Computed values

Formula & Functional & Segregation energy per defect [eV] & Boundary energy [J/m²] & Excess volume [Å] \\
\hline
Σ7(123) copper grain boundary containing an interstitial sulfur impurity at site 2 & PET-MAD (a learned potential) & -0.665 & 0.478 & 0.867 \\